Q: What does r2SCAN give for a freestanding 1.14 nm (110) film of copper (Cu) [Fm-3m] (thickness: 9 atomic layers, adsorbate: F (ordered, top side only), coverage: 5.5 atoms/nm²)?
A: The height of F above the film's highest atom is 1.42 Å and the shortest distance from adsorbed F to Cu is 1.92 Å.

Q: What does LAK on r2SCAN geometries give for an O atom (bonded to 3 Ga; 3.31 Å from the defect) at an O vacancy (charge +2; the missing O was bonded to 2 Ga and 1 Zn; nearest metals Ga at 2.1 Å, Zn at 2.1 Å, Ga at 2.5 Å, Zn at 2.8 Å and Ga at 3.1 Å) in a-Ga-Zn-O (cation ratio Ga:Zn = 2:1) (remark: such values missed their lab check; a learned potential made the glass; includes a lasting rearrangement of the glass)?
A: The quadrupole coupling C_Q of ¹⁷O is 4.33 MHz.

Q: What does BEEF-vdW on rescaled rev-vdW-DF2 geometries give for atomic oxygen incorporated interstitially just below the (10-10)-oriented Ru surface (least strongly bound atom of the O adlayer (10.1 nm⁻², 7 per cell), lowest-energy site at a depth of 2.15 to 4.3 Å, other adatoms remaining on the surface) (remark: the same calculation in rev-vdW-DF2 missed its lab check on pure metals; metastable, as a structure with another adatom moved lies lower)?
A: The energy relative to O on the surface is 3.01 eV.

Q: What does HSE06 give for Ga_As near the Al₂O₃/In₀.₅Ga₀.₅As(110) interface (interface 1 (Al₂O₃ on the upper (110) face of In₀.₅Ga₀.₅As), 3.1 Å into In₀.₅Ga₀.₅As, bonded to 2 Ga + 2 In) (remark: one site in one model; one charge is only metastable; this method missed its lab check)?
A: The transition level above valence band of In0.5Ga0.5As (+2/0) is -0.01 eV, the transition level below conduction band of In0.5Ga0.5As (+2/0) is 0.53 eV, the transition level above valence band of amorphous Al2O3 (+2/0) is 4.07 eV, the transition level below conduction band of amorphous Al2O3 (+2/0) is 1.37 eV, the transition level above valence band of In0.5Ga0.5As (+1/0) is -0.08 eV and the transition level below conduction band of In0.5Ga0.5As (+1/0) is 0.60 eV.

Task: estimate the optB88-vdW//rev-vdW-DF2 result for Si2H6 adsorbed on Ni/Si-terminated NiSi(111) precovered with 1.9 (EtCp) per nm² (1.54 nm² cell) (remark: the same calculation in rev-vdW-DF2 missed its lab check on clean surfaces; an adsorbed state may be short-lived; the clean surface's cell may differ in width; it binds differently on the clean surface).
Answer: change in adsorption energy from the clean surface (positive if weaker) -0.29 eV

Task: estimate the ωB97M-V/SMD//B3LYP-D4 result for Si–O bond cleavage in Si(OH)₃-OSi(OH)₂F (a cluster model of SiO₂) by H₃PO₄ in aqueous solution (plus 3 explicit H2O, etchant conc. 1 M, proceeding associatively) (remark: this method missed its lab check; the change with temperature is unreliable).
Answer: Gibbs energy barrier at 80 °C (largest rise from the reactants or any minimum reached first) 85.4 kJ/mol, log10 of the Eyring rate per bond in s⁻¹ (80 °C, 1 mol/L of etchant) 0.2, Gibbs energy barrier at 160 °C (largest rise from the reactants or any minimum reached first) 105.1 kJ/mol and log10 of the Eyring rate per bond in s⁻¹ (160 °C, 1 mol/L of etchant) 0.3

Q: What does PBEsol give for a lone Mg ad-atom on Zn(0001) (remark: the same calculation in r2SCAN+rVV10 missed its lab check on metal adatoms)?
A: The adsorption energy from the free atom (negative if bound) is -0.720 eV.

Task: estimate the HSE06 result for the point defect Bᵢ in diamond (carbon) (total magnetic moment 0 μB for q = +1 and 1 μB for q = 0, metastable configuration at q = +1).
Answer: mass-weighted displacement ΔQ between the charge states (+1/0) 0.47 amu^½ Å and largest displacement of an atom between the charge states (+1/0) 0.09 Å

Q: What does HSE06 give for a near-interface V_Si at Al₂O₃/4H-SiC(0001) (0.8 Å into the 4H-SiC from interface 1, the Si face, (0001), of 4H-SiC against Al2O3, at a site bonded to 3 C + 1 O, Fermi level at the VBM of 4H-SiC, against Si) (remark: one site in one model; includes a wider rearrangement of the stack; not checked against measurements)?
A: The formation energy (charge -2) is 11.55 eV.

Q: What does PBEsol on rescaled r2SCAN geometries give for F bound to the Zr vacancy in zirconium disilicide (ZrSi₂) [Cmcm] (F with 1 Si neighbours, host Si displaced off lattice sites, vacancy formation included, F from F₂ gas, removed Zr referenced to the pure element) (remark: not checked against measurements)?
A: The solution energy (without zero-point energy) is 1.66 eV and the solution energy (with zero-point energy from r2SCAN) is 1.69 eV.

Q: What does PBEsol give for the band of the antisymmetric deformation of CH3 bonded to Si (the lower in wavenumber of 2 such; 5 modes per cell) at the reacting site after the step SiMe3Cl → SiMe3* + Cl* on bare α-Al2O3(0001) (1.4 nm² cell) (remark: not checked against measurements; other bonds also changed, which the equation doesn't show; the product may have lower forms)?
A: The infrared intensity (per cell, field normal to the surface) is 10 km/mol.

Task: estimate the rev-vdW-DF2 result for SnSSe over ZrS₂ (Se, Sn and S planes from the bottom up) at the AbC AcB/AbC BaC midpoint stacking (registry given bottom first, anions in caps, strained to a shared lattice constant a) (remark: not checked against measurements; sensitive to the choice of valence shells).
Answer: energy relative to AbC AcB stacking 20.83 meV per unit cell and interlayer spacing between the facing atomic planes 3.122 Å